DFT results

GeIBr, 2D form / PBE (remark: doubtful: it includes the strain energy of another functional's geometry) / alloy formation energy referenced to the corresponding GeI2 and GeBr2 sheets: 4.268 meV per atom